Crystal  Space group  Case  Functional  Remark  Result
fluorinated monoclinic HfO₂(-111) at a coverage of 18.3 F nm⁻²  -  recoil ejection of HfF from the surface, HfF kicked as a whole normal to and out of the surface, 4 Hf-O and 4 Hf-F bonds to the surface, Hf lying 2.02 Å below the top atom, 1.31 nm² lateral cell, 0 K  r2SCAN+rVV10 on r2SCAN geometries  not checked against measurements  energy required to fully detach neutral HfF without re-optimisation of either fragment 20.82 eV
rearranged form of bare β-Si3N4(0001), after adsorbing 2.7 Cl per nm²  -  reaction Cl(g) → Cl(surface), 1.50 nm² cell  rev-vdW-DF2//r2SCAN+rVV10  not checked against measurements; a rebuilt layer, which a real surface needn't reach; its edge-sharing tetrahedra may be unusually reactive  ΔE_r averaged over coverage from 0 to this value -3.52 eV
low quartz (silicon(IV) oxide)  -  Liᵢ-C_O, net magnetization 1 μB (q = 0), 0 μB (q = -1)  r2SCAN + one-dimensional multiphonon theory with HSE06 coupling  such values missed their lab check badly, and real capture can be far faster  direct MPE electron capture cross section at room temperature (initial charge 0) 3.9e-22 cm²
amorphous InGaZnO4 with 6.9 OH per nm²  -  surface O atom (bonded to Zn and Ga, and to Ta of the adsorbate; 0.6 Å below the adsorbate-free surface's top heavy atom) beside the adsorbed product of the step O-H* + Ta(NtBu)(NEt2)3 → O-Ta(NtBu)(NEt2)2* + HNEt2, coverage 0.86 per nm²  r2SCAN ΔSCF on r2SCAN+rVV10 geometries  its lab check passed, but had no case like this; one small patch, and a learned potential made the glass; the surface is metastable, as it has a lower form; the product may have lower forms  O 1s BE (vs. E_vac of the adsorbate-free surface, one-point calibration to experiment) 534.53 eV; ΔE_B(O 1s) relative to the substrate line -0.01 eV; initial-state part of BE(O 1s) − BE(substrate O 1s) -0.26 eV; final-state contribution to the O 1s core-level shift relative to the substrate peak 0.25 eV
Si₀.₅Ge₀.₅(100)-(2×1):H with one H per dimer atom  -  Si atom (in Cl5Si2; bonded to 2 Cl and Si, and to Si of the surface) of the adsorbed product of the step Si-H* + Si2Cl6 → Si-Si(SiCl3)Cl2* + HCl (SiCl3 = trichlorosilyl), adsorbed at an areal density of 0.82/nm²  PBEsol ΔSCF on r2SCAN+rVV10 geometries  not checked against measurements; one random arrangement of the alloy; the product may have lower forms  chemical shift ΔE_b of the silicon 2p3/2 binding energy relative to silicon bonded to 3 chlorine atoms and to silicon in Si₂Cl₆ vapour -2.89 eV
a free-standing (100) film of 6 cation layers cut from body-centred tetragonal (P42/mnm) AlN  -  indexed on a 5.3 × 5.3 × 3.1 Å cell, 2×1 cell, with 3 H2O taken up on each face per 33 Å² cell  r2SCAN+rVV10  not checked against measurements  ECN of cation layer 1 from each surface, averaged over the two sides 4.2; ECN of cation layer 2 from each surface, averaged over the two sides 4.0; ECN of cation layer 3 from each surface, averaged over the two sides 4.0
tungsten hemicarbide (W₂C)  P-31m  Fᵢ center, in equilibrium with F₂ at 1 bar, compound phases excluded  r2SCAN+rVV10 on rescaled r2SCAN geometries  not checked against measurements  log₁₀ c_eq (dissolved F atoms per host atom, T = 100 °C) -2.3; log₁₀ c_eq (dissolved F atoms per host atom, T = 400 °C) -3.2; log₁₀ c_eq (dissolved F atoms per host atom, T = 800 °C) -3.5
bare TiN(100)  -  ordered monolayer of the phosphonic acid C11H25O4P (R-PO(OH)2 → RPO3H* + ½ H2, R = 11-hydroxyundecyl), 4.48 molecules per nm², 2 per cell  optB88-vdW on rev-vdW-DF2 geometries  not checked against measurements  average reaction energy per adsorbate (uncoated surface and gas as reference, negative = favourable) -4.63 eV
the aqueous cleavage of the Zr-O bond of ZrF3-OSi(OH)3 (a cluster model of a silicate of Zr) by F⁻  -  3 further explicit waters, etchant at 1 mol/L, a path on which the metal first binds the new group  ωB97M-V/SMD//B3LYP-D4  this method missed its lab check; rough, as its top isn't a saddle; the metal has fewer neighbors than in many solids, so may react far more easily than its film; the metal may hold too few waters; ωB97M-V's barriers on metals are below measured ones; forms with a further bridge, which can be much lower, were left out  gas-phase electronic component of the free-energy barrier at 25 °C 12.1 kJ/mol; implicit solvation contribution to the free energy barrier at 25 °C 50.2 kJ/mol; zero-point energy contribution to the Gibbs free energy of activation at 25 °C -7.5 kJ/mol; finite-temperature enthalpy correction to the Gibbs free energy barrier (without ZPVE) at 25 °C 0.2 kJ/mol; −TΔS contribution to ΔG‡ at 25 °C -2.1 kJ/mol
zinc-blende gallium monoarsenide  F-43m  Na_Ga center, minimum-energy configuration at every charge state  DD-r2SCAN  the spin is unsure  ε(0/−1) − E_v 0.22 eV; pressure coefficient of the (0/-1) transition level relative to the valence band maximum -5 meV/GPa; pressure derivative of the (0/-1) level depth below the conduction-band minimum 119 meV/GPa
the reaction SiH3N(CH3)2* → N(CH3)2* + SiH3* on Si-terminated NbSi2(10-12) precovered with 3.9 CH3O per nm²  -  1.53 nm² cell  r2SCAN+rVV10//rev-vdW-DF2  the same calculation in rev-vdW-DF2 missed its lab check on clean surfaces' barriers; an adsorbed state may be short-lived; only an estimate, as no saddle converged; further bonds break past the saddle  E_a from the adsorbed reactant 0.02 eV
splitting of surface-bound CH₃CH₂I into surface-bound CH₂CH₂I and H on the iridium (111) surface already carrying 1.9 ethylcyclopentadienyl ligands per square nanometer  -  A = 1.61 nm²  harmonic transition-state theory on optB88-vdW//rev-vdW-DF2  the same calculation in rev-vdW-DF2 missed its lab check on clean surfaces' barriers; any barrier to entering the layer is left out; further bonds break past the saddle  log10 of the probability of reaction per impinging gas molecule at 300 °C, provided the layer does not block it 0.0
zinc-blende ZnSe  -  Hᵢ-N_Se, charge 0, atom: Zn with 1 N at 1.99 Å and 3 Se at 2.48 to 2.54 Å, 2.0 Å from the defect  HSE06 ΔSCF on r2SCAN geometries  such values missed their lab check, which had only other elements  Zn 2p core-level binding energy shift from the defect-free crystal -0.28 eV
oxidative addition RhCl₃(g) + SiHCl₃(g) → RhH(SiCl₃)Cl₃(g)  -  -  PBE0-D3(BJ)//ωB97X-D3(BJ)  the same calculation in ωB97M-V missed its lab check on transition metals' reaction enthalpies; a ground state's spin is unsure; a species has a lower, rearranged form; the bond is only partly broken in the product  enthalpy of reaction at 298 K -65.5 kJ/mol
reaction CH₃OH* → CH₃* + OH* on Ru(0001) precovered with 0.6 cymene per nm²  -  1.59 nm² cell, cymene: p-cymene  harmonic transition-state theory on rev-vdW-DF2  this method missed its lab check on clean surfaces' barriers  log10 of the forward rate constant in s⁻¹ at 200 °C -4.5; log10 of the forward rate constant in s⁻¹ at 300 °C -1.3; log10 of the forward rate constant in s⁻¹ at 400 °C 1.0; log10 of the reverse rate constant in s⁻¹ at 300 °C, per site at unit coverages -9.4; log10 of the probability of reaction per impinging gas molecule at 300 °C, provided the layer does not block it -12.0
NH₃* + I* → NH₂* + HI* on Mo(110) (6.2 I/nm² precoverage)  -  A = 1.12 nm²  optB88-vdW//rev-vdW-DF2  the same calculation in rev-vdW-DF2 missed its lab check on clean surfaces' barriers; the barrier may be too high, as the path starts above the reactants' lowest state  E_a relative to separately adsorbed reactants 1.88 eV; activation barrier for the back reaction starting from separately adsorbed products 0.30 eV